## clean Rh(111) surface, surface Rh atom (bonded to 9 Rh, and to O of the adsorbate; 0.1 Å above the adsorbate-free surface's top heavy atom) beside intact adsorbed AlMe2(OiPr), adsorbate coverage of 1.01 per nm²
r2SCAN on r2SCAN+rVV10 geometries results
remark: partly dissociated, with a bond stretched by over 18%; at best metastable, as a reacted form is lower
net Bader charge of the rhodium atom in the ground state: 0.11 e
Bader atomic charge q(Rh) in the core-hole final state, hole charge counted: -0.01 e